Calculated properties

1. W (space group Pm-3n), Au migration by the vacancy mechanism, on W's site, paired with a vacancy of W: r2SCAN Bader atomic charge of gold in the transition-state configuration -1.05 e, μ(Au) at the transition state 0 μB, V<sub>rel</sub> (saddle point) -4.0 Å^3, nearest gold-tungsten distance at the transition state 2.60 Å
2. interstitial Au in amorphous SiO<sub>2</sub>, charge state +1, averaged over cells: r2SCAN (remark: a learned potential made the glass) Q<sub>Bader</sub>(Au) at the initial minimum of the migration path 0.58 e, net spin moment at the initial site of the migration path 0.0 μB, nearest-neighbor distance of Au in the initial state of migration 2.10 Å, E<sub>strain</sub> of the glass (initial state of migration) 0.65 eV
3. interstitial Au in amorphous Ru<sub>50</sub>Zr<sub>50</sub>, initially placed in the largest voids and relaxed, averaged over sites: r2SCAN (remark: a learned potential made the glass) Q<sub>B</sub>(Au), relaxed site -1.45 e, atomic volume of Au at its relaxed site from Bader analysis 24.1 Å^3, Au magnetic moment at the energy minimum 0 μB, relaxed NN distance around Au 2.70 Å